Computed values

We ran PBEsol on Ba$_2$BiTaO$_6$ (C2/m) (biaxially strained by +1% in the (001) plane) and found that its energy relative to the unstrained cell is 1.696 meV/atom and its mean in-plane stress, positive in tension is 1.833 GPa.
When ordered SnS$_{1.5}$Se$_{0.5}$ (Pmc2$_1$) (-1% strain applied along the [010] axis) is calculated with PBE+D3(BJ), the energy relative to the unstrained cell is 0.831 meV/atom and the uniaxial stress, positive in tension is -1.097 GPa.
When SrScSn2Si2 (Amm2) (-1% biaxial strain in the (001) plane) is calculated with PBEsol (remark: doubtful), the energy relative to the unstrained cell is 1.769 meV/atom.
When ordered HfGa$_{0.5}$Al$_{0.5}$ (Cmmm) (biaxially strained by +1% in the (010) plane) is calculated with PET-OMAD-S (machine-learned potential), the energy relative to the unstrained cell is 2.515 meV/atom and the mean in-plane stress, positive in tension is 1.916 GPa.
When Mg2TiSiO6 (R3) (+1% uniaxial strain along [0001]) is calculated with PBE0 (remark: doubtful: it includes the strain energy of another functional's geometry), the energy relative to the unstrained cell is 2.526 meV/atom.
When TaMoC2 (R-3m) (+3.6% biaxial strain in the (10-10) plane) is calculated with LDA (remark: doubtful: it includes the strain energy of another functional's geometry), the energy relative to the unstrained cell is 64.61 meV/atom.
We ran PBE on ordered Cd$_{0.5}$Zn$_{0.5}$O (Cm) (biaxially strained by -4.5% in the (001) plane) and found that its energy relative to the unstrained cell is 23.36 meV/atom and its mean in-plane stress, positive in tension is -5.736 GPa.
We ran PBEsol on Cs$_6$ZnSnS$_6$ (Cm) ((100)-plane biaxial strain: +2.4%, cell clamped out of plane) and found that its energy relative to the unstrained cell is 4.078 meV/atom and its mean in-plane stress, positive in tension is 0.773 GPa.
When Ge$_2$SnSe$_2$Te (Imm2) (sheared by +3% between the [001] and [100] axes) is calculated with rev-vdW-DF2, the energy relative to the unstrained cell is 2.555 meV/atom and the shear stress is 1.066 GPa.
We ran SevenNet-0 (machine-learned potential) on ordered W$_{0.5}$Mo$_{0.5}$C (Pmm2) (-1.6% strain applied along the [010] axis) and found that its energy relative to the unstrained cell is 2.822 meV/atom and its uniaxial stress, positive in tension is -5.425 GPa.
We ran PET-OMat-S (machine-learned potential) on Ga2TeS (Ima2) (+1.5% biaxial strain in the (001) plane, other dimensions held) and found that its energy relative to the unstrained cell is 2.290 meV/atom and its mean in-plane stress, positive in tension is 0.878 GPa.
When cubic perovskite BaTiO$_3$ (biaxially strained by -2% in the (111) plane) is calculated with PBE, the energy relative to the unstrained cell is 12.84 meV/atom and the mean in-plane stress, positive in tension is -7.835 GPa.
When Ba2SnTiO6 (Amm2) (+3% uniaxial strain along [010], other dimensions held) is calculated with PET-OMat-S (machine-learned potential), the energy relative to the unstrained cell is 7.991 meV/atom and the uniaxial stress, positive in tension is 5.792 GPa.
We ran LDA on Pb$_2$InVO$_6$ (Pmm2) (biaxially strained by +2% in the (001) plane) and found that its energy relative to the unstrained cell is 5.530 meV/atom and its mean in-plane stress, positive in tension is 3.052 GPa.
When wurtzite BN (-1% strain applied along the [0001] axis) is calculated with non-SCC DFTB (tight binding), the energy relative to the unstrained cell is 1.470 meV/atom and the uniaxial stress, positive in tension is -7.548 GPa.
When Janus SnSSe (P3m1) ((0001)-plane biaxial strain: +1%, cell clamped out of plane) is calculated with PET-OMAD-S+D3(BJ) (machine-learned potential), the energy relative to the unstrained cell is 2.128 meV/atom and the mean in-plane stress, positive in tension is 1.482 GPa.